DFT results

MgIr2Zn6, (11-20) film, about 7 Å thick ({10-10} on the underlying hexagonal axes) | MS-PBEl (remark: doubtful) | average DOS within approximately ±0.2 eV of the Fermi level: 0.338 states/eV per atom